Computed values

formula & symmetry & method & resistivity at 300 K [μΩ cm] \\
\hline
C14 SrMg$_{2}$ & #194 & r2SCAN & 22.7 \\